At the rVV10 level, C18Br6 in Fdd2 shows a lowest q = 0 optical phonon frequency ν_opt (minus sign if imaginary) of 14.07 cm⁻¹.

At the r2SCAN meta-GGA level, MnCuNaSe2 in Cm ((001)-plane biaxial strain: +1.6%) shows an electron effective mass m* of 0.20 m_0.

According to DFT (PBEsol), SnHg3S4 in Pm-3m has a lowest q = 0 optical phonon frequency ν_opt (minus sign if imaginary) of 40.95 cm⁻¹.

At the N12 level, ZnRu4Nb3 in R-3m shows a theoretical band gap of 0.00 eV.

According to TASK, PtS2Cl6 in P-1 (at p = 4 GPa) (remark: doubtful) has a hole conductivity effective mass (directional harmonic mean) of 1.948 m_0.

At the r2SCAN meta-GGA level, Ir7CoRu4 in C2 (-2.4% uniaxial deformation along [010]) shows a longest center-to-vertex distance in the Ru coordination polyhedron of 2.714 Å and a mean transverse strain ε_trans of 0.536 %.

According to r2SCAN meta-GGA, WSi in P4/nmm has an E_form of -0.22 eV/atom.

According to r2SCAN meta-GGA, YSb2O4Cl in P4/mmm has a bulk modulus B of 85 GPa.

According to optB88-vdW, NbAlPb2O6 in Fm-3m has an E_form of -2.57 eV/atom.

According to DFT (PBEsol), SnFeLaN in P4/nmm (ferromagnetic (001) planes stacked antiferromagnetically) has a volume of 17.8 Å³/atom.

According to r2SCAN meta-GGA, MgHg4Se4Te in Imm2 has a density of 6.971 g/cm3, an average nearest-neighbour interatomic distance of 2.673 Å, a unit cell dimension a of 4.428 Å, a lattice parameter b of 4.430 Å, a cell length c of 30.85 Å and a mean bond length between the Mg site and its 4 nearest neighbours of 2.680 Å.

At the DFT-LDA level, Al6AsSb5 in Pmm2 shows an electron effective mass m* of 0.20 m_0.